Computed values

rev-vdW-DF2 gives MoW3S8 (space group Imm2, No. 44) (ε_[100] = -1.5%, uniaxial) a V/N of 17.8 Å³ per atom.

DFT (PBEsol) gives K2MnFeC6N6 (space group Fm-3m) a lowest zone-center optical phonon frequency (negative if imaginary) of -40.42 1/cm.